Task: estimate the GGA-PBEsol result for a (101) superlattice of rutile TiO2 and GeO2 (3 and 1 cation planes in turn, stress-free, space group P21/c) (remark: not checked against measurements).
Answer: minimum Γ-point optical phonon wavenumber (48-atom cell, without LO/TO splitting) 39 cm-1 and Gamma-point frequency of the top optical branch (48-atom cell, nonanalytic term omitted) 797 cm-1

Task: estimate the HSE result for a pair made of substitutional nitrogen on the oxygen site and substitutional silicon on the zirconium site (N_O–Si_Zr) in monoclinic ZrO2 (charge +2, spin 1/2, on the O site with 3 Zr at a mean 2.09 Å, about C1 symmetry, nucleus: Zr with 6 O at 2.05 to 2.28 Å and 1 N at 2.24 Å, 2.24 Å from the atom with the most spin).
Answer: ⁹¹Zr quadrupole coupling constant C_Q 29.3 MHz, nuclear quadrupole coupling asymmetry η 0.76, net unpaired spin inside the atomic Voronoi polyhedron -0.010 electrons, atomic s spin population ρ_s (PAW sphere) -0.002 electrons, atomic p spin population ρ_p (PAW sphere) -0.001 electrons and d contribution to the site's PAW-sphere spin magnetisation -0.008 electrons

Task: estimate the r2SCAN on HSE06 geometries result for substitutional chromium on the hafnium site (Cr_Hf) in HfZrO4 [Pc] (polar orthorhombic phase, Hf and Zr in alternate (001) planes, charge 0, spin 1, about C1 symmetry, nucleus: Zr with 7 O at 2.04 to 2.33 Å, 3.34 Å from the atom with the most spin) (remark: not checked against measurements).
Answer: ⁹¹Zr quadrupole coupling constant C_Q 21.8 MHz

Task: estimate the r2SCAN + T-matrix and Boltzmann transport result for substitutional gadolinium on the gallium site (Gd_Ga) in beta-Ga2O3 (octahedral Ga site, neutral, 1e20 defects/cm³, 300 K, relaxation-time approximation) (remark: this method missed its lab check).
Answer: phonon frequency at 50% cumulative lattice thermal conductivity 2.2 THz and phonon MFP Λ at κ_cum/κ_L = 50% 42 nm

Task: estimate the LAK on r2SCAN geometries result for an O atom (neighbours Zn at 1.95 Å (which has 5 O), In at 2.10 Å (6 O), In at 2.20 Å (5 O), In at 2.36 Å (6 O); 2.47 Å from the defect) at interstitial H (charge -1; as H on metal; nearest metals Zn at 2.0 Å, In at 2.0 Å, Zn at 2.0 Å, Zn at 2.3 Å and Zn at 3.1 Å) in amorphous In-Zn-O with In:Zn = 2:1 (remark: such values missed their lab check; a learned potential made the glass; it may ionize in a larger cell; usually not the lowest form at this charge).
Answer: ¹⁷O quadrupole coupling constant (C_Q) 2.17 MHz and asymmetry parameter of the nuclear quadrupole interaction 0.75

Q: What does r²SCAN give for an O atom (bonded to 4 In; 2.60 Å from the defect) at interstitial H (charge -1; as H on metal; nearest metals Zn at 1.7 Å, In at 1.9 Å, Zn at 2.6 Å, In at 3.2 Å and In at 3.3 Å) in amorphous mixed oxide of indium, gallium and zinc in the atomic proportions 5:1:3 (remark: not checked against measurements; a learned potential made the glass; usually not the lowest form at this charge; includes a lasting rearrangement of the glass; without the cell's charged background, about 0.2 eV higher per unit of positive charge; with the core hole its sign may differ)?
A: The initial-state O 1s core-level shift (CLS) from the mean O binding energy in the defect-free film is 0.05 eV and the O 1s BE shift (initial state only, same atom, defective minus pristine) is -0.09 eV.

Q: What does PBEsol ΔSCF on r2SCAN geometries give for substitutional antimony on the gallium site (Sb_Ga) in GaP (charge 0, atom: P with 3 Ga at 2.39 Å and 1 Sb at 2.61 Å, 2.6 Å from the defect) (remark: such values missed their lab check, which had only other elements; one k-point can split like atoms by about 0.3 eV)?
A: The P 2p core-level shift relative to the perfect crystal is 0.30 eV.

Task: estimate the TASK on r2SCAN geometries result for monoclinic β-Ga2O3 (C2/m) with 1.67% of the Ga atoms replaced by Lu (6.3×10²⁰ cm⁻³) (periodic array of neutral dopants, site beside 6 O, at the undoped r2SCAN lattice, no spin-orbit coupling) (remark: the same calculation in HSE06 missed its lab check).
Answer: calculated shift in bandgap energy from the undoped to the doped crystal (host-like band edges) 0.063 eV

Q: What does transition-state theory on r2SCAN+rVV10 give for the etch step (*O)2SiF2 + Cl(g) → (*O)SiClF2 + *O• (Cl• breaking the Si-O back bond, from the Si side; once the site has reacted with 1 HF) on low-cristobalite SiO2(101) with 4.9 F per nm² (1.63 nm² cell) (remark: this method missed its lab check on barriers; semilocal DFT tends to lower or remove radicals' barriers; without the halogen atom's spin-orbit coupling)?
A: The log10 of the reaction rate per free site (s⁻¹) from the gas at 1 Torr and 25 °C is -15.9, the log10 of the reaction rate per free site (s⁻¹) from the gas at 1 Torr and 250 °C is -7.2 and the log10 of the reaction rate per free site (s⁻¹) from the gas at 1 Torr and 600 °C is -2.4.

Task: estimate the ωB97X-D3(BJ) result for the transition state of the gas-phase ligand exchange Ta((CH3)3CN)(N(CH3)2)3 + SiH2Cl2 → Ta((CH3)3CN)(N(CH3)2)2Cl + SiH2ClN(CH3)2 (singlet path, step 1 of 2).
Answer: imaginary-mode wavenumber (magnitude) 61 cm-1 and net charge of the first reactant fragment from Hirshfeld population analysis 0.10 e

Q: What does r2SCAN+rVV10 give for In-Gd co-doped h-BN-like AlN (8.33% In, 8.33% Gd of cation sites), constrained to be planar (stress-free, one quasi-random Al40In4Gd4N48 cell)?
A: The effective number of nearest neighbors of Al is 4.3, the mean bond length around Al is 1.954 angstrom, the effective number of nearest neighbors of In is 4.8, the mean bond length around In is 2.155 angstrom, the effective number of nearest neighbors of Gd is 4.8 and the mean bond length around Gd is 2.239 angstrom.

Q: What does HSE06 on r2SCAN geometries give for an O atom (bonded to 1 In, 1 Ga and 1 Zn; 2.88 Å from the defect) at interstitial H (charge -1; as H on metal; nearest metals Ga at 1.6 Å, In at 1.9 Å, Zn at 2.7 Å, Zn at 3.0 Å and Ga at 3.2 Å) in amorphous mixed oxide of indium, gallium and zinc in the atomic proportions 2:1:3 (remark: such values missed their lab check; a learned potential made the glass; usually not the lowest form at this charge)?
A: The ¹⁷O quadrupole coupling constant (C_Q) is -4.32 MHz.

Task: estimate the r²SCAN result for Mg-Ge co-doped h-BN-like GaN (16.7% Mg, 16.7% Ge of cation sites), constrained to be planar (stress-free, one quasi-random Ga32Mg8Ge8N48 cell) (remark: not checked against measurements).
Answer: a lattice parameter 3.344 angstrom and c 4.604 angstrom

Q: What does BEEF-vdW on rev-vdW-DF2 geometries give for an ordered monolayer of the sulfonic acid C12H26O3S (R-SO3H → RSO3* + H*, R = dodecyl, H* on a surface anion) on bare tetragonal SrTiO3(001), SrO-ended (remark: this kind of calculation missed its lab check)?
A: The grafting density giving the lowest per-molecule energy (of 2.2, 3.3 and 4.95) is 2.20 molecules/nm².

Q: What does HSE06 ΔSCF on r2SCAN+rVV10 geometries give for a Hf atom (in C7H11HfN; bonded to N and 5 C, and to 3 O of the surface) of the adsorbed product of the step O-H* + O-Hf(C5H5)(NMe2)2* → (O)2Hf(C5H5)(NMe2)* + HNMe2 (earlier: HfCp(NMe2)3 binds at O-H and loses NMe2 as HNMe2) on hydroxylated monoclinic HfO2(001), with 7.6 bridging OH per nm² (coverage 0.95 per nm²) (remark: its lab check passed, but had no case like this; its calibration, in a metal, may not carry over; the product may have lower forms; less sure for a transition metal in a compound)?
A: The E_B(Hf 4f7/2) (adsorbate-free surface E_vac = 0, calibrated to one experimental line) is 21.33 eV.

Q: What does PBEsol + Landauer transport give for the [1-210] symmetric tilt grain boundary with boundary plane (20-25) in hcp Ti (remark: the same calculation in r2SCAN missed its lab check)?
A: The specific resistance is 1.52 fΩ m², the mean electron reflection probability is 50.8 % and the Landauer conductance divided by cross-sectional area is 0.3351 ×10¹⁵ S/m².

Q: What does DD-RSH-CAM give for substitutional lithium on the titanium site (Li_Ti) in tetragonal BaTiO3 [P4mm] (remark: the perfect host is probably unstable at 0 K; the carriers may be the host's own; a charge may not be stable)?
A: The (1+/0) thermodynamic transition level above the valence band edge is 1.16 eV and the (1+/0) thermodynamic transition level below the conduction band edge is 3.15 eV.

Q: What does r2SCAN on r2SCAN+rVV10 geometries give for the reaction Ca-O + H2 → Ca-H + H-O of one molecule with one Ca-O bond in a-CaMgSi2O6 (at one 2.36 Å bond picked as typical, with the attacked Ca bonded to 6 O, and the leaving O to 1 Si, 1 Mg and 1 Ca at angles of 104° and 129° to the bond) (remark: the same calculation in r2SCAN+rVV10 missed its lab check on reaction energies; a learned potential made the glass; other bonds change too; the search is unsure in glasses with a metal; the attacked bond doesn't fully break)?
A: The overall reaction energy from the free gas molecule and guest-free glass to the product (negative if downhill) is 2.41 eV.

Task: estimate the LAK with a full core hole on r2SCAN geometries result for an O atom (neighbours Ga at 1.93 Å (which has 3 O), Zn at 2.06 Å (5 O), In at 2.11 Å (6 O), In at 2.30 Å (6 O); 3.07 Å from the defect) at an O vacancy (charge 0; the missing O was bonded to 1 In, 1 Ga and 1 Zn; nearest metals Ga at 1.7 Å, Zn at 1.9 Å, In at 2.4 Å, Zn at 3.0 Å and Zn at 3.5 Å) in amorphous In-Ga-Zn oxide (In:Ga:Zn = 4:2:3) (remark: such values missed their lab check; a learned potential made the glass).
Answer: E_onset(with defect) − E_onset(without defect) for the same atom's O K-edge absorption -0.29 eV and shift in the center of gravity of the O K-edge absorption relative to the same atom without the defect 0.07 eV

Task: estimate the r²SCAN result for an extra W atom in amorphous Al3O3N (charge 0, mean over cells' lowest sites) (remark: a learned potential made the glass).
Answer: electrons lost by W according to Bader charge analysis 0.04 e and total spin moment M_tot 2 μB

Task: estimate the r2SCAN ΔSCF result for a pair made of substitutional calcium on the gallium site and interstitial beryllium (Ca_Ga–Be_i) in GaN (charge +1, atom: Ca with 4 N at 2.22 to 2.29 Å, part of the defect) (remark: such values missed their lab check, which had only other elements).
Answer: Ca 2p XPS chemical shift vs. Ca on the Ga site (q = -1) 1.11 eV, Ca 2p initial-state CLS vs. Ca_Ga (q = -1) 1.09 eV and final-state contribution to the Ca 2p core-level shift relative to Ca on the Ga site in charge state -1 0.02 eV

Q: What does GGA-PBEsol give for rutile TiO2 with 4 Ti replaced by Zn and 8 by Sb in a supercell of 12 formula units (lowest arrangement found, stress-free, space group P42/mnm, the ideal rutile cell's axes a ≤ b) (remark: not checked against measurements)?
A: The unit cell parameter a is 4.695 angstrom, the b is 4.695 angstrom, the lattice constant c is 3.112 angstrom and the V/Z is 34.30 Å^3.

Task: estimate the RPBE ΔSCF on r2SCAN+rVV10 geometries result for a Cl atom (bonded to 3 Ta of the surface; one of 3 alike) of reacted WCl5 (split into ClW (on Ta) and 4 × Cl (on Ta)) on bare Ta(110) slab (coverage 0.81 per nm²) (remark: its lab check passed, but had no case like this; other products may be lower).
Answer: Cl 2p3/2 binding energy (referenced to the Fermi level, calibrated to one measured line) 199.62 eV

Task: estimate the HSE06 on r2SCAN+rVV10 geometries result for Zn-Zr co-doped h-BN-like AlN (8.33% Zn, 8.33% Zr of cation sites), constrained to be planar (clamped to the wurtzite phase's (0001) plane at +3% biaxial strain, one quasi-random Al40Zn4Zr4N48 cell) (remark: not checked against measurements).
Answer: energy referenced to the wurtzite film 170.9 meV per formula unit

Task: estimate the r²SCAN result for interstitial hafnium (Hf_i) in Al3Hf [I4/mmm] (D022 structure) (remark: not checked against measurements; its lowest form is Hf on Al's site plus Al interstitial).
Answer: effective formation energy at 300 °C and exact stoichiometry 1.83 eV and binding energy for Hf on Al's site and Al interstitial (isolated defects minus complex) 0.09 eV

Q: What does LDA on r2SCAN+rVV10 geometries give for a short-circuited Ru(0001)/HfO2(111)/Ru(0001) capacitor with a polar Pca2_1 film (6 cation planes thick, hcp Ru strained to fit the film, abrupt single-domain model, polarization counted from cubic fluorite, with 1/2 O removed and 1/2 F added for each outermost cation at its top interface) (remark: not checked against measurements; such voltages were far off in lab checks, mostly with the wrong sign)?
A: The (φ_n^top − φ_n^bottom)/e at zero displacement field is -0.15 V.

Q: What does optB88-vdW//rev-vdW-DF2 give for the bond scission of adsorbed AlH(CH2CHCH2) that gives AlH* and CH2CHCH2* on the Al-terminated (100) surface of NiAl (remark: the same calculation in rev-vdW-DF2 missed its lab check; no saddle, as the path falls straight to the products)?
A: The maximum energy along the proposed reaction path, relative to the adsorbed reactant is 0.09 eV.

Q: What does ωB97M-V/SMD//B3LYP-D4 with 12 explicit outer waters give for [Sn(C2O4)2(H2O)2] (solvent: water) (octahedral, singlet, ligand bound by 4 carboxyl O; ligand, in any protonation state: oxalate)?
A: The net IAO charge on the outer-sphere waters is 0.37 e.

Task: estimate the r2SCAN-D4//ωB97X-D3(BJ) result for gaseous Sb(NCO)3 (name: tris(isocyanato)antimony) (remark: not checked against measurements).
Answer: IP_vert 10.02 eV, adiabatic ionisation potential (AIP) 9.70 eV, vertical first electron affinity 0.57 eV, EA_ad 1.93 eV and vertical detachment energy of the anion 3.55 eV

Task: estimate the optB88-vdW//rev-vdW-DF2 result for CH3CH2I* decomposition to CH2CH2I* and H* on the (111) face of rhodium carrying 1.9 acetylacetonate groups per square nanometer (1.57 nm² cell, acac: acetylacetonate) (remark: not checked against measurements; an adsorbed state may be short-lived).
Answer: energy change of the surface reaction, each species adsorbed on its own 0.45 eV

Task: estimate the RPBE on r2SCAN geometries result for Hf on Mo's site in MoP [P-6m2] (rich limits set by the pure elements or spontaneous vacancies, ignoring other compounds) (remark: not checked against measurements).
Answer: heat of solution of bulk hafnium at the Mo-rich limit -0.53 eV and heat of solution of bulk hafnium at the P-rich limit -1.78 eV

Task: estimate the ωB97M-V/SMD//B3LYP-D4 result for the cleavage of the Si–O bond by aqueous OH⁻ in the Si(OH)F2-OSiH3 cluster model of SiO2 (4 further explicit waters, etchant at 1 mol/L, associative path) (remark: this method missed its lab check).
Answer: electronic energy ΔE of the prereaction complex referenced to the free reactants -105.1 kJ/mol, relative electronic energy of TS1 (Si–O formation and H transfer, separated reactants set to zero) -51.8 kJ/mol, electronic energy change from the separated reactants to the first intermediate (adduct) -58.8 kJ/mol, electronic energy of the second transition state (2 hydrogen transfers) with respect to the isolated reactants -53.7 kJ/mol, E_el(INT2, adduct) − E_el(separated reactants) -139.7 kJ/mol and ΔE(TS3, Si–O cleavage) relative to isolated reactants -70.8 kJ/mol